Simulation summary

Compound, Symmetry, Case, Theory, Remark, Result
the gas-phase dissociation TeO2Br2 → TeOBr2 + O, -, -, r2SCAN-D4//ωB97X-D3(BJ), not checked against measurements, dissociation energy at 0 K 2.16 eV
the fcc Ir(111) / 7 atomic planes of Ta-terminated rock-salt TaN(111) / fcc Ir(111) junction, -, "listed from the bottom up, matched at 4:3:4 surface cells, strained by up to 0.7%, each crystal's close-packed rows turned from the last one's by 30° then 30°, the two leads twinned", DFT (r2SCAN), this method missed its lab check; an idealized interface, "interface work of adhesion, TaN/top Ir 6.17 J/m²"
fcc iridium, #225, "B interstitial migration, path: the lowest for long-range travel", DFT-PBEsol, this method missed its lab check, "pressure derivative of the migration barrier, dE_m/dP 3.0 Å^3; rate of change of the diffusion barrier with equibiaxial tensile strain in the (111) plane, lowest value over orientations -324 meV/%; biaxial strain sensitivity of the activation energy for migration, (111) plane, tension positive, signed maximum over orientations -37 meV/%; slope of the hopping barrier versus tensile strain for uniaxial loading along [100] -32 meV/%"
Cu (copper), #225, Sb_Cu at the ISF on the (111) plane, RPBE on r2SCAN geometries, not checked against measurements, "ΔE_seg (site adjacent to the fault plane, nearest position, negative = segregation favored) -0.105 eV"
amorphous In-Ga-Zn oxide (In:Ga:Zn = 1:4:1), -, "Ga atom (bonded to 5 O; 3.14 Å from the defect) at an O vacancy holding two H (charge 0; as two H on metals; the missing O was bonded to 3 Ga; nearest metals Ga at 1.8 Å, Ga at 2.0 Å, Ga at 2.4 Å, Ga at 2.8 Å and Zn at 3.2 Å)", LAK on r2SCAN geometries, such values missed their lab check; a learned potential made the glass, nuclear quadrupole coupling constant C_Q of ⁷¹Ga 5.3 MHz
gaseous BH2(NHtBu), -, name: (tert-butylamino)borane, r2SCAN-D4//ωB97X-D3(BJ), this method's mean absolute error is over its lab check's limit, ionisation energy (vertical) 9.61 eV
monoclinic Hf0.5Zr0.5O2 (P21/c) alloyed with Ti at 25% of the metal sites, -, "stress-free, Hf12Zr12Ti8O64 SQS supercell, one configuration", hybrid DFT (HSE06), not checked against measurements, shortest lattice parameter of the pseudocubic cell 5.062 Å; intermediate pseudocubic lattice parameter 5.104 Å; longest edge of the pseudocubic cell 5.282 Å
amorphous Ga2O3 (a-Ga2O3), -, "Ga atom (bonded to 5 O; 2.69 Å from the defect) at an O vacancy (charge +2; the missing O was bonded to 3 Ga; nearest metals Ga at 2.2 Å, Ga at 2.3 Å, Ga at 2.7 Å, Ga at 3.3 Å and Ga at 3.8 Å)", DFT (r2SCAN), such values missed their lab check; a learned potential made the glass, nuclear quadrupole coupling constant C_Q of ⁷¹Ga -7.8 MHz; asymmetry parameter of the nuclear quadrupole interaction 0.56
4H-SiC (P63mc) with B on 1.56% of the Si sites (7.6×10²⁰ cm⁻³), -, "periodic array of neutral dopants, site beside 4 C (hexagonal), at the undoped r2SCAN lattice, site symmetry 3m, no spin-orbit coupling", HSE06 on r2SCAN geometries, "not checked against measurements; another form is close in energy, and other methods may prefer it", hole Fermi energy (Ev − EF) with the acceptors replaced by host atoms and their holes compensated by jellium 0.149 eV
cleavage of the Si-N bond in Si(OH)3-N(SiH3)2 (a Si3N4 model cluster) by aqueous F⁻, -, "1 M etchant, 3 more waters treated explicitly, associative channel, distinct from the lowest-lying path found", r2SCAN-D4/SMD//B3LYP-D4, this method missed its lab check; ωB97M-V's Si-N barriers are far below those from measured etch rates, "free energy of activation ΔG_act (25 °C, max. rise from reactants or any prior minimum) 70.2 kJ/mol"
quartz (silicon(IV) oxide), #154, "C–Sn complex (C_O–Sn_Si), charge +1, spin 1/2, about C1 symmetry, nucleus: O with 1 Si at 1.61 Å and 1 Sn at 1.97 Å, 2.83 Å from the atom with the most spin", hybrid DFT (HSE06), this charge is never the stable one, ¹⁷O Fermi contact term -10.2 MHz; ¹⁷O axial hyperfine parameter b with A∥ = a + 2b -0.58 MHz; nuclear quadrupole coupling constant of ¹⁷O -3.64 MHz; nuclear quadrupole coupling asymmetry η 0.48; site spin magnetisation (Voronoi-cell integration) 0.009 electrons; s-orbital spin population in the atom's PAW sphere 0.001 electrons
the reaction CHNH* → HCN* + H* on Si-terminated PtSi(011) (axes b < a < c), -, -, rev-vdW-DF2, not checked against measurements, reaction energy with each species adsorbed separately -0.03 eV